{"formula": "4H-SiC", "case": "pair made of Sc substituting for Si and vanadium substituting for Si, 4H polytype, charge +1, spin 1/2, on the quasi-cubic site of Si and the quasi-cubic site of Si, about C1 symmetry, nucleus: V with 4 C at 1.83 to 1.93 Å, part of the defect, 5.13 Å from the atom with the most spin", "xc": "hybrid DFT (HSE06)", "remark": "transition-metal guests' couplings missed their lab check", "weakest principal component of the vanadium-51 hyperfine coupling [MHz]": 0.83, "principal ⁵¹V hyperfine coupling constant of intermediate magnitude [MHz]": 1.49, "strongest principal component of the vanadium-51 hyperfine coupling [MHz]": 1.92, "core spin-polarization contribution to A_iso(⁵¹V) [MHz]": 1.19}